Computed values

reaction Mo((CH3)3CN)(N(CH3)2)* → Mo((CH3)3CN)* + N(CH3)2* on Mo(110); harmonic transition-state theory on rev-vdW-DF2 (remark: this method missed its lab check on barriers; a bond is so stretched that an adsorbate may be little more than its pieces; a ligand is bound by another atom than usual); log10 of the backward rate constant in s⁻¹ (300 °C, per site at unit coverages): 6.0
gallium nitride (GaN), Au interstitial, M_tot = 0 μ_B at q = +1, M_tot = 1 μ_B at q = 0, metastable state at q = +1; DFT-HSE06 (remark: one vibration describes it poorly; from an extrapolated curve; such values missed their lab check); Huang Rhys factor (charge 0, from the geometry of charge +1): 50
the gas-phase dissociation TaClBr3⁻ → TaBr3 + Cl⁻; ωB97M-V//ωB97X-D3(BJ) (remark: not checked against measurements; a ground state's spin is unsure); dissociation energy at 0 K: 3.03 eV
ligand-dissociation step Rh(cyclo[CCHCHCHCH])(CO)2* ⟶ Rh(CO)2* + cyclo[CCHCHCHCH]* at the Rh(111) surface; r2SCAN+rVV10//rev-vdW-DF2 (remark: the same calculation in rev-vdW-DF2 missed its lab check; a ligand is bound by another atom than usual; the saddle has no imaginary mode on a rigid slab; the slab's lower magnetic state isn't used); activation barrier from the adsorbed reactant: 0.78 eV
amorphous indium gallium zinc oxide with an atomic ratio of In:Ga:Zn = 3:1:2, O atom (bonded to 1 Ga and 3 Zn; 2.74 Å from the defect) at interstitial H (charge -1; as a hydroxyl; nearest metals Zn at 2.3 Å, Ga at 2.4 Å, Zn at 2.7 Å, In at 2.8 Å and Ga at 2.8 Å); DFT-r2SCAN (remark: such values missed their lab check; a learned potential made the glass; it may ionize in a larger cell; metals trap two of the electrons, and in HSE06 such forms are almost never as stable as charge +1; includes a lasting rearrangement of the glass); quadrupole coupling C_Q of ¹⁷O: -2.18 MHz; field-gradient asymmetry η: 0.26
amorphous In-Ga-Zn oxide (In:Ga:Zn = 2:1:1), In atom (neighbours O at 2.05, 2.05, 2.15, 2.16 and 2.29 Å; nearest metal Zn at 2.98 Å; 5.14 Å from the defect) at an O vacancy (charge +1; the missing O was bonded to 2 In and 1 Ga; nearest metals Ga at 1.8 Å, In at 2.1 Å, In at 2.4 Å, In at 2.8 Å and Ga at 3.4 Å); HSE06 on r2SCAN geometries (remark: not checked against measurements; a learned potential made the glass; this method's Ga and In couplings were 30 to 70% too small in two measured radicals; the isotropic part lacks core polarization; this form is never the stable one in HSE06); isotropic ¹¹⁵In hyperfine coupling: 67.5 MHz; principal ¹¹⁵In hyperfine value (smallest in size): 65.2 MHz; principal ¹¹⁵In hyperfine value (middle in size): 65.3 MHz; principal ¹¹⁵In hyperfine value (largest in size): 72.0 MHz
bare Cu(111), reaction SiH2I2 → SiHI2* + H* at a full inhibitor layer of butanethiol (bound by BuSH → C4H9S* + ½ H2; 6.1 per nm²), 1.48 nm² cell; optB88-vdW//r2SCAN+rVV10 (remark: not checked against measurements; a higher saddle may lie on the way; an unconfirmed saddle; other bonds change too; the inhibitors move aside, over an unknown barrier); transition-state energy (relative to the separated reactants): 2.33 eV; activation barrier (from the adsorbed state): 2.76 eV; shift of the transition-state energy by the inhibitor (inhibited less uninhibited surface, each at its best site): 2.97 eV
bare W(110), surface W atom (bonded to 2 H and 10 W, and to S of the adsorbate; 0.1 Å above the adsorbate-free surface's top heavy atom) beside reacted H2S (split into S (on W) and 2 × H (on W)), coverage 0.88 per nm²; r2SCAN+rVV10 (remark: other products may be lower); bond length W-H: 2.02 Å; shortest bond length W-W: 2.75 Å; longest bond length W-W: 3.19 Å; bond length W-S (to the adsorbate): 2.61 Å
a-Si3N4 slab terminated by NH2 (4.3 nm⁻²) and NH (4.3 nm⁻²), tricarbonyl(trimethylenemethane)ruthenium adsorbed on a full inhibitor layer of hexafluoroacetylacetone (enol) (bound by Hhfac + NH2* → C5HO2F6* + NH3; 1.7 per nm²), less one molecule per cell,, 1.16 nm² supercell, gas pressure 10 Pa; transition-state theory on HSE06-D3(BJ)//r2SCAN+rVV10 (remark: not checked against measurements; one patch of a glass that a learned potential made; the slab has a lower form; with estimated vibrations); log10 of the equilibrium fractional coverage by the intact molecule, ignoring reactions (250 °C): -6.6
gas-phase dissociative ionization e⁻ + MoO2(NEt2) → MoO(NEt2) + O⁺ + 2 e⁻; PBE0-D3(BJ)//ωB97X-D3(BJ) (remark: not checked against measurements); thermochemical threshold energy at 0 K: 20.24 eV
a-HfO2 with OH coverage of 6.7 nm⁻², Al atom (bonded to O and 2 C, and to O of the surface) of intact adsorbed AlMe2(OiPr), adsorbed at a surface density of 0.84 × 10¹⁴ per cm²; r2SCAN+rVV10 (remark: one small patch, and a learned potential made the glass); bond length Al-O: 1.83 Å; bond length Al-C: 1.96 Å; bond length Al-O (to the surface): 1.86 Å; height above the adsorbate-free surface's top heavy atom: -1.1 Å
gas-phase dissociative ionization e⁻ + AlH2(OMe) → AlH2 + OCH3⁺ (rearranged) + 2 e⁻; PBE0-D3(BJ)//ωB97X-D3(BJ) (remark: not checked against measurements); thermochemical threshold energy at 0 K: 12.01 eV